First-principles data

1. Rb<sub>2</sub>AgAcBr<sub>6</sub> (No. 14): r2SCAN+rVV10 mean Bader basin volume (Rb) 29.0 Å³, mean Bader basin volume (Ag) 20.3 Å³, mean Bader basin volume (Ac) 25.2 Å³, mean Bader basin volume (Br) 41.7 Å³
2. CsLi3(NO3)4 (R32): r2SCAN mean Bader basin volume (Cs) 29.6 Å³, mean Bader basin volume (Li) 3.5 Å³, mean Bader basin volume (N) 5.7 Å³, mean Bader basin volume (O) 15.2 Å³
3. AgAu<sub>2</sub>AlTe<sub>4</sub> (No. 121): r2SCAN+rVV10 mean Bader basin volume (Ag) 24.2 Å³, mean Bader basin volume (Au) 28.3 Å³, mean Bader basin volume (Al) 9.1 Å³, mean Bader basin volume (Te) 37.2 Å³
4. MgZr<sub>3</sub>Ru<sub>2</sub> (No. 123): r2SCAN mean Bader basin volume (Mg) 6.9 Å³, mean Bader basin volume (Zr) 17.0 Å³, mean Bader basin volume (Ru) 23.7 Å³
5. HfTiMnFe (P4mm): r2SCAN mean Bader basin volume (Hf) 15.5 Å³, mean Bader basin volume (Ti) 11.1 Å³, mean Bader basin volume (Mn) 18.3 Å³, mean Bader basin volume (Fe) 17.6 Å³
6. MgAg5Au6 (Cmmm): r2SCAN mean Bader basin volume (Mg) 5.7 Å³, mean Bader basin volume (Ag) 16.2 Å³, mean Bader basin volume (Au) 20.2 Å³
7. Ca<sub>2</sub>CuZn<sub>6</sub> (No. 164): r2SCAN mean Bader basin volume (Ca) 13.9 Å³, mean Bader basin volume (Cu) 19.3 Å³, mean Bader basin volume (Zn) 18.9 Å³
8. Sm(OH)<sub>2</sub>Cl (No. 62): r2SCAN mean Bader basin volume (Sm) 15.3 Å³, mean Bader basin volume (O) 13.5 Å³, mean Bader basin volume (H) 2.2 Å³, mean Bader basin volume (Cl) 27.6 Å³
9. TlHgUBr<sub>6</sub> (No. 163): r2SCAN+U mean Bader basin volume (Tl) 34.8 Å³, mean Bader basin volume (Hg) 42.8 Å³, mean Bader basin volume (U) 18.9 Å³, mean Bader basin volume (Br) 41.0 Å³
10. Sr<sub>3</sub>Ni<sub>2</sub>As<sub>3</sub> (No. 63): r2SCAN mean Bader basin volume (Sr) 19.3 Å³, mean Bader basin volume (Ni) 18.7 Å³, mean Bader basin volume (As) 29.6 Å³
11. MnFe<sub>6</sub>Al<sub>5</sub> (No. 65): r2SCAN mean Bader basin volume (Mn) 11.8 Å³, mean Bader basin volume (Fe) 16.8 Å³, mean Bader basin volume (Al) 7.7 Å³
12. Hf (No. 194): r2SCAN mean Bader basin volume (Hf) 22.5 Å³
13. C<sub>11</sub>H<sub>12</sub>N<sub>2</sub>O<sub>2</sub> (No. 4): r2SCAN+rVV10 mean Bader basin volume (C) 9.2 Å³, mean Bader basin volume (H) 5.8 Å³, mean Bader basin volume (O) 17.5 Å³, mean Bader basin volume (N) 13.2 Å³
14. Sr2Mg(BO3)2 (C2/m): r2SCAN mean Bader basin volume (Sr) 15.7 Å³, mean Bader basin volume (Mg) 4.6 Å³, mean Bader basin volume (B) 1.5 Å³, mean Bader basin volume (O) 14.2 Å³
15. Na<sub>6</sub>Mn<sub>3</sub>Br<sub>14</sub> (No. 143): r2SCAN+U+rVV10 mean Bader basin volume (Na) 9.6 Å³, mean Bader basin volume (Mn) 13.3 Å³, mean Bader basin volume (Br) 41.0 Å³
16. Cr<sub>2</sub>Mn<sub>21</sub>C<sub>6</sub> (No. 1): r2SCAN mean Bader basin volume (Cr) 11.9 Å³, mean Bader basin volume (Mn) 10.7 Å³, mean Bader basin volume (C) 9.8 Å³